Simulation summary

1. orthorhombic In2GaAlP4 [Amm2], neutral Ga interstitial, 32-atom simulation cell, with respect to the elemental phases: DFT-r2SCAN defect formation energy 3.8 eV
2. rhombohedral MgZn6O7 [R3m], neutral Mg antisite on the Zn site (site 5 of 6), 42-atom simulation cell, with respect to the elemental phases: DFT-r2SCAN defect formation energy -2.5 eV
3. cubic Ra2ZnTeO6 [Fm-3m], neutral missing Ra atom, 30-atom simulation cell, with respect to the elemental phases: MS1 (remark: doubtful: it includes the strain energy of another functional's geometry) defect formation energy 9.3 eV
4. orthorhombic Y2Ga3Al3 [Pmmm], neutral Ga antisite on the Y site, 32-atom simulation cell, with respect to the elemental phases: vdW-DF3-opt2 (remark: doubtful: it includes the strain energy of another functional's geometry) defect formation energy 2.9 eV
5. tetragonal Sc2CoNiGa10 [P4/mmm], neutral missing Ga atom (next to 8 Ga and 4 Sc), 28-atom simulation cell, with respect to the elemental phases: r2SCAN+SOC defect formation energy 1.0 eV
6. Zr6CoSn2 [P-62m], neutral Co-on-Sn antisite, 27-atom cell, from the pure elements: DFT-HSE06 (remark: doubtful: it includes the strain energy of another functional's geometry) defect formation energy 2.7 eV
7. Hf3Ta2NbC6 [P-3m1], neutral Hf vacancy (site 1 of 2), 36-atom cell, from the pure elements: DFT-HSE06 (remark: doubtful: it includes the strain energy of another functional's geometry) defect formation energy 7.1 eV
8. tetragonal Ca5GaGe2 [I4/mcm], neutral Ge antisite on the Ga site, 32-atom simulation cell, with respect to the elemental phases: mBEEF (remark: doubtful: it includes the strain energy of another functional's geometry) defect formation energy -0.8 eV
9. trigonal K3ZrTa2O9 [P-3m1], neutral O interstitial, 45-atom simulation cell, with respect to the elemental phases: SOGGA11 (remark: doubtful: it includes the strain energy of another functional's geometry) defect formation energy 2.2 eV
10. monoclinic Ba8Pt2Pd3 [C2/m], neutral Pt antisite on the Pd site (site 2 of 2), 26-atom simulation cell, with respect to the elemental phases: r2SCAN+SOC (remark: doubtful: it includes the strain energy of another functional's geometry) defect formation energy -0.6 eV
11. hexagonal Ti6PtGe2 [P-62m], neutral Pt antisite on the Ti site (13-fold site), 27-atom simulation cell, with respect to the elemental phases: DFT-r2SCAN defect formation energy 0.3 eV
12. anatase TiO2, neutral missing Ti atom, 30-atom cell, O-rich growth conditions: MACE-MPA-0 (machine-learned potential) defect formation energy 4.5 eV